Simulation summary

Compound & Symmetry & Case & Theory & Remark & Result \\
\hline
Mo (molybdenum) & Im-3m & cleavage fracture along a (110) sheet of H_i defects, 3.56 H per nm² or 1 per 4 primitive cells of the plane, neutral cell, cut between atomic planes 2.23 Å apart, with H on the relaxed surface after cleaving & r²SCAN & - & vacuum work function (of the face with H) 4.55 eV \\
Ce-alloyed anatase TiO2 with 4 Ce on the Ti sublattice per 8 formula units & - & one quasi-random cell, stress-free, space group P21, the ideal anatase cell's axes a ≤ b & LDA & not checked against measurements; the anatase cell is probably only metastable; the anatase cell is partly reconstructed; one mode may be slightly unstable & lattice parameter a 3.734 Å; cell length b 3.734 Å; c-axis lattice constant 11.438 Å; volume per f.u. 38.13 Å3; max. cell-angle deviation from 90° 11.9 deg \\
a free-standing (001) film of 6 cation layers cut from β (C2/m) Ga2O3 & - & indexed on a 12.2 × 3.0 × 5.8 Å cell, bare & r2SCAN+rVV10 & the same calculation in HSE06 missed its lab check; the k-mesh can miss a band edge & IE from the bulk valence band edge (two-face mean) 9.68 eV \\
O_i in the W(110)/a-Al2O3/W(110) stack with 6.2 excess O per nm² & - & 1.4 Å from the electrode's outer plane at interface 1, 8.8×10¹³ per cm² & GGA-PBEsol & one site in one model; only its sign was checked against measurements & Δφbn (positive if EWF rises) 0.17 eV \\
wet-etch reaction in which HF in water breaks the Si-Si bond of silicon modeled as a Si(OH)3-SiH3 cluster & - & no further explicit waters, etchant at 1 mol/L, direct path with no adduct & r2SCAN-D4/SMD//B3LYP-D4 & this method missed its lab check; the change with temperature is unreliable & base-10 logarithm of the per-bond Eyring rate in s⁻¹ at 80 °C and an etchant concentration of 1 mol L⁻¹ -8.8 \\
two-atom system of uncharged O and Zn in free space & - & lowest electronic state found, relative to the separate atoms & scalar-relativistic Hartree-Fock & not checked against measurements & interaction energy at a separation of 1.5 Å 1.683 eV; interaction energy at a separation of 1.6 Å 0.486 eV \\
pyridine adsorbed on θ-TaN(0001), with a full layer of NH in the places of the next N & - & coverage 1.12 per nm², intact & rev-vdW-DF2 & not checked against measurements; an idealized termination & energy of adsorption, negative when adsorption is favorable -0.42 eV \\
pre-reactive complex for gas-phase ligand exchange between SiH(CH3)3 and AlCl3 to form SiHCl(CH3)2 and Al(CH3)Cl2 & - & singlet & ωB97X-D3(BJ) & - & entropy with respect to the infinitely separated reactants (298 K, 1 bar) -140.8 J/(mol K); r_Si–Al (extra reactant–reactant bond) 3.08 Å; Mayer bond order (MBO) of the additional Si–Al bond linking the reactants 0.16; r_H–Al (extra reactant–reactant bond) 1.77 Å; Mayer bond order (MBO) of the additional H–Al bond linking the reactants 0.31; net charge of the first reactant fragment from Hirshfeld population analysis 0.23 e \\
the reaction OC(O)C(O)O* → 2 CO2* on Cu(111) & - & - & harmonic transition-state theory on r2SCAN+rVV10//rev-vdW-DF2 & the same calculation in rev-vdW-DF2 missed its lab check on barriers & 200 °C forward rate constant, log10(k/s⁻¹) 3.6; 300 °C forward rate constant, log10(k/s⁻¹) 5.5; 400 °C forward rate constant, log10(k/s⁻¹) 6.9; lg(k_rev/s⁻¹) at 300 °C, site-normalised, unit coverages -2.7 \\
amorphous In-Ga-Zn oxide (In:Ga:Zn = 4:1:1) & - & In atom (bonded to 4 O; 3.53 Å from the defect) at an O vacancy (charge 0; the missing O was bonded to 3 In; nearest metals In at 1.5 Å, In at 1.9 Å, In at 2.9 Å, In at 3.5 Å and In at 3.7 Å) & r²SCAN & not checked against measurements; a learned potential made the glass; the structure isn't a minimum in HSE06; with the core hole its sign may differ & initial-state In 1s core-level binding energy shift relative to the In average in the defect-free film 0.70 eV; change in the atom's initial-state In 1s binding energy on introducing the defect 0.01 eV \\
amorphous 1:1:2 indium-gallium-zinc oxide & - & O vacancy (charge +1; the missing O was bonded to 2 Ga and 1 Zn; nearest metals Ga at 1.5 Å, Ga at 1.8 Å, Zn at 2.0 Å, In at 3.2 Å and Zn at 3.2 Å) & r²SCAN & not checked against measurements; a learned potential made the glass; the structure isn't a minimum in HSE06; this form is never the stable one in HSE06 & rms width of the whole ESR spectrum from In, Ga and H hyperfine coupling 49.1 mT; standard deviation σ of the entire In, Ga and H hyperfine pattern in ESR after removing the nucleus with the largest contribution 16.7 mT; effective fraction of the ~160-atom cell over which the spin is delocalised (participation ratio) 0.057 \\
InP (F-43m) at 6.25% Te occupancy of the P site (1.2×10²¹ Te atoms per cm³) & - & periodic array of neutral dopants, at the undoped r2SCAN+rVV10 lattice, no spin-orbit coupling & HSE06 on r2SCAN geometries & this method missed its lab check & Moss–Burstein shift from rigid-band filling of the pure host to the same electron concentration 1.220 eV; m*e,opt of the undoped host in the RBA at matched carrier density 0.293 m_e; unscreened ħω_p (undoped host, rigid bands, same electron concentration) 2.40 eV \\